DFT results

1. Mg2La3N4 in R-3m: r2SCAN, with independent particles film's extinction coefficient k at 193 nm 1.36, film's refractive index n at 193 nm 2.11
2. Ni6Dy3CaP6O2 in Pmma: r2SCAN, with independent particles film's extinction coefficient k at 193 nm 1.26, film's refractive index n at 193 nm 2.16
3. Ni4TaNb4Sb3O24 in P-1: r2SCAN+U with the gap of HSE06, with independent particles film's extinction coefficient k at 193 nm 1.17, film's refractive index n at 193 nm 2.28
4. RuSrBaH6 in F-43m: r2SCAN with the gap of HSE06, with independent particles film's extinction coefficient k at 193 nm 1.19, film's refractive index n at 193 nm 2.67
5. Ge2As2S7 in Pna2_1: r2SCAN with the gap of HSE06, with independent particles film's extinction coefficient k at 193 nm 1.26, film's refractive index n at 193 nm 2.36
6. ScLiSb4O8 in P-4b2: r2SCAN+rVV10 with the gap of HSE06, with independent particles film's extinction coefficient k at 193 nm 1.09, film's refractive index n at 193 nm 2.19
7. ilmenite NiTiO3 in R-3: r2SCAN with the gap of HSE06, with independent particles film's extinction coefficient k at 193 nm 1.00, film's refractive index n at 193 nm 2.36
8. Er4Al in I4/mmm: r2SCAN, with independent particles film's extinction coefficient k at 193 nm 1.50, film's refractive index n at 193 nm 1.13
9. Mg2TeI2 in R3m: r2SCAN with the gap of HSE06, with independent particles film's extinction coefficient k at 193 nm 2.01, film's refractive index n at 193 nm 2.95
10. Ca2Re8BeB7 in Cm: r2SCAN, with independent particles film's extinction coefficient k at 193 nm 2.02, film's refractive index n at 193 nm 1.88, thickness for an optical density of 3 at 193 nm 53 nm
11. trigonal GeSb4Te7: r2SCAN+rVV10 with the gap of HSE06, with independent particles film's extinction coefficient k at 193 nm 1.33, film's refractive index n at 193 nm 1.23
12. Nd2CuO4-type PdLa2O4: r2SCAN, with independent particles film's extinction coefficient k at 193 nm 1.05, film's refractive index n at 193 nm 2.25
13. La2AsI2 in R-3m: r2SCAN, with independent particles film's extinction coefficient k at 193 nm 1.84, film's refractive index n at 193 nm 2.28
14. NbMnO4 in P-1: r2SCAN+U with the gap of HSE06, with independent particles film's extinction coefficient k at 193 nm 1.43, film's refractive index n at 193 nm 2.52
15. TaCo4Ga3 in R-3m: r2SCAN, with independent particles film's extinction coefficient k at 193 nm 2.49, film's refractive index n at 193 nm 2.01, thickness for an optical density of 3 at 193 nm 42 nm
16. BaBiO2I in Cmcm: r2SCAN with the gap of HSE06, with independent particles film's extinction coefficient k at 193 nm 1.44, film's refractive index n at 193 nm 2.65